With PBE0-D3(BJ), we obtain for gaseous V(CF3)Cl3 a magnitude of the dipole moment of 1.45 D, an E_HOMO of -8.32 eV, a computed HOMO-LUMO separation of 3.57 eV, a ZPVE of 46.4 kJ/mol, a S°(298 K) of 433 J/(mol K) and a harmonic frequency of the mode with the highest IR intensity of 1146 cm⁻¹.
With PBE0-D3(BJ), we obtain for gaseous SiCl2(PMe3) a magnitude of the dipole moment of 6.74 D, an E_HOMO of -5.93 eV, a computed HOMO-LUMO separation of 5.34 eV, a ZPVE of 309.2 kJ/mol, a S°(298 K) of 441 J/(mol K) and a harmonic frequency of the mode with the highest IR intensity of 977 cm⁻¹.
With ωB97M-V without VV10//ωB97X-D3(BJ), we obtain for gaseous TeCl(NCO) (name: chloro(isocyanato)tellurium) a magnitude of the dipole moment of 2.73 D.
Calculations on an isolated pair of neutral Mg and Pb atoms (lowest electronic state found, positive if the Pb end is positive) with scalar-relativistic r²SCAN yield a dipole moment μ at an interatomic distance of 0.6 Å of 2.72 D, a dipole moment μ at an interatomic distance of 0.7 Å of 2.21 D, a dipole moment μ at an interatomic distance of 0.8 Å of 0.60 D, a dipole moment μ at an interatomic distance of 0.9 Å of -0.78 D, a dipole moment μ at an interatomic distance of 1 Å of -0.84 D and a dipole moment μ at an interatomic distance of 1.1 Å of -0.79 D.
Calculations on gaseous Hf(iBu)4 with PBE0-D3(BJ) yield a magnitude of the dipole moment of 0.28 D, an E_HOMO of -6.73 eV, a computed HOMO-LUMO separation of 6.26 eV, a ZPVE of 1256.8 kJ/mol, a S°(298 K) of 729 J/(mol K) and a harmonic frequency of the mode with the highest IR intensity of 3112 cm⁻¹.
With PBE0-D3(BJ), we obtain for gaseous CO2 a μD of 0.00 D, an E_HOMO of -10.71 eV, a computed HOMO/LUMO gap, ΔE(H-L) of 10.37 eV, a zero-point vibrational energy of 31.2 kJ/mol and a S°(298 K) of 213 J/(mol K).
Calculations on the Mg + Al system (two neutral atoms in free space) (lowest-lying state found, taken as positive with the positive pole at Al) with scalar-relativistic r²SCAN yield a dipole moment μ at an interatomic distance of 1.4 Å of -1.00 D, a dipole moment μ at an interatomic distance of 1.5 Å of -1.14 D, a dipole moment μ at an interatomic distance of 1.6 Å of -1.30 D, a dipole moment μ at an interatomic distance of 1.8 Å of -1.63 D, a dipole moment μ at an interatomic distance of 2 Å of -1.93 D and a dipole moment μ at an interatomic distance of 2.2 Å of -1.28 D.
Calculations on the Ca + Ru system (two neutral atoms in free space) (lowest-lying state found, taken as positive with the positive pole at Ru) with scalar-relativistic r²SCAN yield a dipole moment μ at an interatomic distance of 0.25 Å of 0.92 D, a dipole moment μ at an interatomic distance of 0.3 Å of 0.74 D, a dipole moment μ at an interatomic distance of 0.35 Å of -1.36 D, a dipole moment μ at an interatomic distance of 0.4 Å of -1.67 D, a dipole moment μ at an interatomic distance of 0.45 Å of -3.99 D and a dipole moment μ at an interatomic distance of 0.5 Å of -4.63 D.
Calculations on the Si + Fe system (two neutral atoms in free space) (lowest-lying state found, taken as positive with the positive pole at Fe) with scalar-relativistic r²SCAN yield a dipole moment μ at an interatomic distance of 0.5 Å of 0.55 D, a dipole moment μ at an interatomic distance of 0.6 Å of 2.86 D, a dipole moment μ at an interatomic distance of 0.7 Å of 1.96 D, a dipole moment μ at an interatomic distance of 0.8 Å of 2.36 D, a dipole moment μ at an interatomic distance of 0.9 Å of 2.44 D and a dipole moment μ at an interatomic distance of 1 Å of 3.57 D.
With ωB97M-V without VV10//ωB97X-D3(BJ), we obtain for gaseous MoSCl4 (name: tetrachlorosulfidomolybdenum) a magnitude of the dipole moment of 2.01 D.
With scalar-relativistic r²SCAN, we obtain for the Kr + Cd system (two neutral atoms in free space) (lowest-lying state found, taken as positive with the positive pole at Cd) a dipole moment μ at an interatomic distance of 0.3 Å of 2.09 D, a dipole moment μ at an interatomic distance of 0.35 Å of -0.84 D, a dipole moment μ at an interatomic distance of 0.4 Å of 2.06 D, a dipole moment μ at an interatomic distance of 0.45 Å of 2.15 D, a dipole moment μ at an interatomic distance of 0.5 Å of -2.82 D and a dipole moment μ at an interatomic distance of 0.6 Å of -2.54 D.
Calculations on the Sr + Lu system (two neutral atoms in free space) (lowest-lying state found, taken as positive with the positive pole at Lu) with scalar-relativistic r²SCAN yield a dipole moment μ at an interatomic distance of 1.4 Å of -0.79 D, a dipole moment μ at an interatomic distance of 1.5 Å of -1.02 D, a dipole moment μ at an interatomic distance of 1.6 Å of -1.25 D, a dipole moment μ at an interatomic distance of 1.8 Å of -1.88 D, a dipole moment μ at an interatomic distance of 2 Å of -3.02 D and a dipole moment μ at an interatomic distance of 2.2 Å of -5.80 D.
With ωB97M-V without VV10//ωB97X-D3(BJ), we obtain for gaseous HfCpF (name: (cyclopentadienyl)fluorohafnium) (remark: spin-contaminated) a magnitude of the dipole moment of 3.08 D.
Calculations on gaseous MoF5(NHMe) with PBE0-D3(BJ) yield a magnitude of the dipole moment of 5.08 D, an E_HOMO of -8.88 eV, a computed HOMO-LUMO separation of 4.47 eV, a ZPVE of 175.4 kJ/mol, a S°(298 K) of 412 J/(mol K) and a harmonic frequency of the mode with the highest IR intensity of 707 cm⁻¹.
Calculations on gaseous RhCp(CO)(PMe3) with PBE0-D3(BJ) yield a magnitude of the dipole moment of 3.85 D, an E_HOMO of -5.14 eV, a computed HOMO-LUMO separation of 4.72 eV, a ZPVE of 544.9 kJ/mol, a S°(298 K) of 503 J/(mol K) and a harmonic frequency of the mode with the highest IR intensity of 2040 cm⁻¹.
Calculations on gaseous SiH3CH2 with ωB97X-D3(BJ) yield a permanent electric dipole moment (μ) of 0.74 D.
With ωB97X-D3(BJ), we obtain for gaseous RhOCl(CO) a permanent electric dipole moment (μ) of 1.87 D.
With ωB97X-D3(BJ), we obtain for gaseous IrH2(CH2CHCH2)(CO)2 a permanent electric dipole moment (μ) of 2.20 D.
With rev-vdW-DF2, we obtain for gaseous Fe(C6H5O)(C5H5) (C6H5O has SMILES [O-]C=C1C=CC=C1) (from the crystal with space group P212121, 4 formula units per primitive cell) a net dipole moment of 4.07 D, a harmonic frequency of the softest vibrational mode of 38 cm⁻¹ and an average Fe-C bond distance of 2.036 Å.
With ωB97M-V without VV10//ωB97X-D3(BJ), we obtain for gaseous Si(NSi2H6) (name: (disilylamido)silicon) a magnitude of the dipole moment of 0.70 D.
Calculations on gaseous AsFBr2 (name: dibromofluoroarsine) with ωB97M-V without VV10//ωB97X-D3(BJ) yield a magnitude of the dipole moment of 1.77 D.
With ωB97M-V without VV10//ωB97X-D3(BJ), we obtain for gaseous Ti(NH2) (name: amidotitanium) a magnitude of the dipole moment of 0.56 D.
Calculations on gaseous [Zr(OMe)4]2 with PBE0-D3(BJ) yield a magnitude of the dipole moment of 0.15 D, an E_HOMO of -7.32 eV, a computed HOMO-LUMO separation of 7.02 eV, a ZPVE of 873.0 kJ/mol, a S°(298 K) of 881 J/(mol K) and a harmonic frequency of the mode with the highest IR intensity of 1213 cm⁻¹.
Calculations on gaseous SiCl2(NHMe2) (name: dichloro(dimethylamine)silicon) with ωB97M-V without VV10//ωB97X-D3(BJ) yield a magnitude of the dipole moment of 6.05 D.